Li2Ni2Mo3O12 (Pnma) by r2SCAN+U → volume per atom 12 Å3/atom
K8Zn4Ge4O15(O2) (P21) by DFT (r2SCAN) → formation energy per atom -1.8 eV atom⁻¹
K3LuF6 (Ia-3) by r2SCAN+rVV10 → volumetric mass density 3.52 g/cm³, energy relative to competing phases 56 meV atom⁻¹, cohesive energy of the solid 4.83 eV atom⁻¹
K6HgPt(HSO3)2(SO3)2Cl4 (P1) by DFT (r2SCAN) → computed VBM–CBM gap 2.9 eV
SrLa6ThZr6N14 (R-3) by DFT (r2SCAN) → K_0 172 GPa
CuHgBeAlTe4 (Pc) by HSE06 with spin-orbit coupling → E_g,dir − E_g (HSE06+SOC) 0.07 eV, E_g(HSE06) − E_g(HSE06+SOC) 0.26 eV
AcPS (Pnma) by r2SCAN+rVV10 → modulus of elasticity in shear 41 GPa, tensile modulus 103 GPa
LiTcO4 (F-43m) by DFT (r2SCAN) → volumetric mass density 1.89 g/cm³, energy relative to competing phases 27 meV atom⁻¹, cohesive energy of the solid 4.97 eV atom⁻¹